Simulation summary

A (210)-oriented surface of Mg-Ga compound Mg2Ga (space group Pnma) was studied in r2SCAN, where its surface energy σ equals 0.68 J/m^2.

A (101)-oriented surface of Mg6Be24Se25S5 (space group P-4m2) was studied in r²SCAN+rVV10, where its surface energy σ equals 0.75 J/m^2.

The (301) surface of PtSnO4 (space group I41md) was studied in r2SCAN (remark: may be polar), where its surface energy σ equals 1.84 J/m^2.

A (331)-oriented surface of Sc2Hg2O (scandium mercury oxide) (space group Fd-3m) was studied in PBEsol, where its surface energy σ equals 0.96 J/m^2.

Within r2SCAN, a (112)-oriented surface of Ta-Mo-Ga compound Ta7Mo2Ga3 (space group P4_2/mmc) is found to have a surface energy σ of 2.25 J/m^2.

Within r2SCAN, a (301)-oriented surface of MgAlSiAs3 (space group C222_1) is found to have a surface energy σ of 0.80 J/m^2.

Within r2SCAN, a (111)-oriented surface of Gd-Fe-Pd compound GdFePd6 (space group Fm-3m) is found to have a surface energy σ of 1.41 J/m^2.

Within r2SCAN, a (031)-oriented surface of Ta9Ir8AuGa2Ge7 (space group Imm2) (remark: may be polar) is found to have a surface energy σ of 2.17 J/m^2.

Within r2SCAN, a (311)-oriented surface of indium monoantimonide-I is found to have a surface energy σ of 0.53 J/m^2.

Within r²SCAN+rVV10, the (101) surface of ZnSnAs2 (space group P-42c) is found to have a surface energy σ of 0.89 J/m^2.

Within r²SCAN+rVV10, the (102) surface of HgZn3Te4 (space group I-42m) is found to have a surface energy σ of 0.39 J/m^2.

A (01-18)-oriented surface of P2Te2S (space group R-3m) was studied in r²SCAN+rVV10 (remark: perhaps lowered by a distortion), where its surface energy σ equals 0.18 J/m^2.

Within r2SCAN, a (100)-oriented surface of (NH4)4NbW3O12 (space group I-4m2) is found to have a surface energy σ of 0.75 J/m^2.

The (001) surface of CSe2 (space group Cmce) was studied in r²SCAN+rVV10, where its surface energy σ equals 0.12 J/m^2.

Within PBEsol, a (111)-oriented surface of V-Ni-Be compound VNiBe2 (space group Fm-3m) is found to have a surface energy σ of 2.89 J/m^2.

A (010)-oriented surface of SrAs2 (strontium arsenide) (space group P2_1/c) was studied in r²SCAN+rVV10, where its surface energy σ equals 0.63 J/m^2.

Within r2SCAN, a (310)-oriented surface of Sr8Zr3TiGe4O24 (space group Pm-3m) is found to have a surface energy σ of 1.50 J/m^2.

Within r²SCAN+rVV10, the (132) surface of Mg2InSbTe2 (space group Pmn21) is found to have a surface energy σ of 0.50 J/m^2.

Within r2SCAN, a (10-14)-oriented surface of KNbTe2 (potassium niobium telluride) (space group P6_3/mmc) is found to have a surface energy σ of 0.36 J/m^2.

Within r2SCAN, a (10-12)-oriented surface of SrGe8O2 (space group P-3m1) is found to have a surface energy σ of 1.05 J/m^2.

Within r²SCAN+U, a (20-3)-oriented surface of BaMnAlF7 (barium manganese aluminum fluoride) (space group C2/c) is found to have a surface energy σ of 0.62 J/m^2.

Within r2SCAN, a (11-23)-oriented surface of Hf6O (hafnium oxide) (space group R-3) is found to have a surface energy σ of 1.97 J/m^2.

A (10-11)-oriented surface of Sc4AsSe3 (space group P-3m1) was studied in PBEsol, where its surface energy σ equals 1.02 J/m^2.

Within r2SCAN, a (210)-oriented surface of Ru-Be compound RuBe3 (space group Pmma) (remark: may be polar) is found to have a surface energy σ of 2.77 J/m^2.